DFT results

- GaAs, doped with 10^19.35 cm⁻³ Zn, grown at 625 °C with anion share 1 and 10^−2 bar of hydrogen, annealed at 450 °C: VASP (PBEsol) log10 of the p-type carrier density in 1/cm³ 19.35, acceptor energy level 0.0212 eV, base-10 logarithm of the compensating charge per cubic centimeter 15.71, supersaturation (μ − μ_sat) -0.475 eV
- niobium-doped WS₂ with a dopant concentration of 10^20.7 cm⁻³, grown at 700 °C and anion share 0.65: VASP (PBEsol with hybrid band edges) log10 of the p-type carrier density in 1/cm³ 20.70, solid solubility as log10(atoms/cm³) 20.28, supersaturation (μ − μ_sat) 0.407 eV
- zinc-doped GaAs containing 50 mol% GaP, with a dopant concentration of 10^18.25 cm⁻³, after growth in 10^−1 bar of hydrogen at 550 °C and anion share 0.57 followed by annealing at 550 °C: our DFT code (r²SCAN) log10 of the p-type carrier density in 1/cm³ 18.14, solid solubility as log10(atoms/cm³) 19.96, supersaturation (μ − μ_sat) -0.587 eV
- Ge grown at 800 °C and doped with Ga to 10^20.07 cm⁻³: our DFT code (r²SCAN) log10 of the p-type carrier density in 1/cm³ 20.07, solid solubility as log10(atoms/cm³) 20.88, supersaturation (μ − μ_sat) -0.608 eV
- 4H polytype of SiC containing 10^17.8 Al dopant atoms/cm³ after 1600 °C growth in a 10^−1 bar hydrogen ambient with anion share 1 followed by annealing at 1200 °C: our DFT code (r²SCAN) (remark: hydrogen from H2 or its compound with the anion, whichever gives it the lower chemical potential) log10 of the p-type carrier density in 1/cm³ 17.31, acceptor energy level 0.160 eV, supersaturation (μ − μ_sat) -1.46 eV
- GaSb, doped with 10^20.05 cm⁻³ Zn, grown at 600 °C with anion share 0.7 and 10^−1 bar of hydrogen, annealed at 400 °C: VASP (PBEsol with hybrid band edges) log10 of the p-type carrier density in 1/cm³ 20.05, acceptor energy level 0.0107 eV, base-10 logarithm of the compensating charge per cubic centimeter 16.66, solid solubility as log10(atoms/cm³) 20.30, supersaturation (μ − μ_sat) -0.142 eV
- WS₂:Nb (34% WSe₂, [Nb] = 10^20.7 cm⁻³, growth temperature 1100 °C, anion share 0.72): VASP (PBEsol with hybrid band edges) log10 of the p-type carrier density in 1/cm³ 20.70, solid solubility as log10(atoms/cm³) 20.60, supersaturation (μ − μ_sat) 0.0652 eV
- beryllium-doped BAs containing 40 mol% BP, with a dopant concentration of 10^18.85 cm⁻³, after growth in 10^−1 bar of hydrogen at 900 °C and anion share 0.5 followed by annealing at 700 °C: VASP (PBEsol with hybrid band edges) log10 of the p-type carrier density in 1/cm³ 18.74, base-10 logarithm of the compensating charge per cubic centimeter 12.18, supersaturation (μ − μ_sat) -0.00932 eV
- GaAs:Be (40% GaP, [Be] = 10^15.4 cm⁻³, growth temperature 600 °C, anion share 0.7): our DFT code (r²SCAN) log10 of the p-type carrier density in 1/cm³ 15.40, acceptor energy level 0.0278 eV, supersaturation (μ − μ_sat) -1.23 eV
- zinc-doped GaAs with a dopant concentration of 10^19.3 cm⁻³, grown at 900 °C and anion share 0.8: HSE (33% exact exchange) defect energies in mass action log10 of the p-type carrier density in 1/cm³ 19.30, supersaturation (μ − μ_sat) -0.372 eV
- GaAs:Be (32% AlAs, [Be] = 10^19.5 cm⁻³, growth temperature 900 °C, anion share 0.5): VASP (PBEsol) log10 of the p-type carrier density in 1/cm³ 19.50, base-10 logarithm of the compensating charge per cubic centimeter 14.37, solid solubility as log10(atoms/cm³) 20.59, supersaturation (μ − μ_sat) -0.521 eV
- GaP:Zn (20% GaAs, [Zn] = 10^19.3 cm⁻³, growth temperature 1000 °C, anion share 0.48): VASP (PBEsol with hybrid band edges) log10 of the p-type carrier density in 1/cm³ 19.28, acceptor energy level 0.0405 eV, supersaturation (μ − μ_sat) -0.240 eV
- arsenic-doped ZnTe with a dopant concentration of 10^16.75 cm⁻³, grown at 750 °C and anion share 0.35: HSE (33% exact exchange) defect energies in mass action log10 of the p-type carrier density in 1/cm³ 16.73, supersaturation (μ − μ_sat) -0.948 eV
- niobium-doped MoS₂ with a dopant concentration of 10^19.3 cm⁻³, grown at 1100 °C and anion share 1: VASP (PBEsol) log10 of the p-type carrier density in 1/cm³ 18.78, solid solubility as log10(atoms/cm³) 20.89, supersaturation (μ − μ_sat) -0.964 eV
- SnS with dopant densities of 10^20 cm⁻³ for Na and 10^19.4 cm⁻³ for Pb after growth at 300 °C with anion share 1: VASP (PBEsol with hybrid band edges) log10 of the p-type carrier density in 1/cm³ 20.00, base-10 logarithm of the compensating charge per cubic centimeter 14.31, solid solubility as log10(atoms/cm³) 19.71, supersaturation (μ − μ_sat) 0.0873 eV
- arsenic-doped CdTe with a dopant concentration of 10^18.35 cm⁻³, grown at 950 °C and anion share 0.42: VASP (PBEsol with hybrid band edges) log10 of the p-type carrier density in 1/cm³ 17.84, acceptor energy level 0.0729 eV, base-10 logarithm of the compensating charge per cubic centimeter 17.79, supersaturation (μ − μ_sat) -0.145 eV